First-principles data

We ran DFT-PBEsol on a neutral H interstitial in Cd4Hg2S5Se in P3m1 (36-atom cell, from the pure elements) (remark: doubtful: the cell, or its vacuum, may be too small for this result) and found that its formation energy E_f is 1.04 eV.
When Cu substituting for Cd in Pb2CdSnSe4 in P2/m (1 in 4) is calculated with DFT-r2SCAN (remark: doubtful: a label or description may not fit the structure that was computed), the average of the 6 shortest interatomic distances from the doping site is 2.829 angstrom.
When Mo substituting for Sr in infinite-layer SrCuO₂ in P4/mmm (1 out of 8) is calculated with r2SCAN+D3(BJ) (remark: doubtful), the net μ_spin per cell is 2.029 μB.
When a neutral F interstitial in Pb2SeTe in Pmmn (32-atom cell, from the pure elements) is calculated with DFT-r2SCAN, the formation energy E_f is -2.18 eV.
We ran r2SCAN+SOC on PtCu₅ in P4/mmm and found that its calculated band gap E_g is 0.00 eV.
When neutral antisite Cl on the Mn sublattice in cubic perovskite CsMnCl₃ (30-atom supercell, elemental reference states) is calculated with DFT-r2SCAN, the formation energy E_f is 5.14 eV.
When the (101) surface of TiTa in P4/mmm (film 10.3 angstroms in thickness) is calculated with EAM (force field), the surface formation energy is 2.13 J/m2.
When a neutral Cu vacancy in Hf₂TiCu₄Si₄ in C2/m (33-atom supercell) is calculated with HISS, the electronic density of states near the Fermi level (within about 0.4 eV) is 0.293 states/eV per atom.
We ran r2SCAN+D4 on Hg substituting for Zn (site 2 of 6) in CdZn₆S₇ in R3m (1 out of 18) and found that its substitutional energy is 1.63 eV.
We ran HSEsol on Si₂Sb₂Te₃S₃ in P1 and found that its median optical transition energy is 3.243 eV.
We ran PET-OMat-S (machine-learned potential) on Ir₆SnGe in I4̄2m and found that its volume per atom is 15.3 A^3/atom.
When Cd substituting for Sc (14-fold site) in Mg4Sc3Ag in P4/mmm (1 in 12) is calculated with AM05 (remark: doubtful: it includes the strain energy of another functional's geometry), the substitutional energy is -0.22 eV.